| Formula | Method | Remark | Δt (thickness added to the stack) [Å] | Relative energy per cation (crystalline oxide = 0) [eV] |
|---|---|---|---|---|
| amorphous SiO2/largely crystalline HfO2 with a layer of Ga-Po oxide containing 50% Ga and 50% Po | r2SCAN | a learned potential made the glass | 2.621 | 0.106 |